Calculated properties

compound & symmetry & case & method & remark & isotropic part of the ¹³⁹La hyperfine tensor [MHz] & b(¹³⁹La) (A∥ = a_iso + 2b) [MHz] \\
\hline
hexagonal La2O3 & P-3m1 & Hf on La's site next to Hf on La's site, charge -1, spin 1/2, about C1 symmetry, nucleus: La with 7 O at 2.29 to 2.66 Å, 6.62 Å from the atom with the most spin & r2SCAN on HSE06 geometries & this charge is never the stable one; the cell is far too small for this state; the isotropic part lacks core polarization & 22.3 & -0.41 \\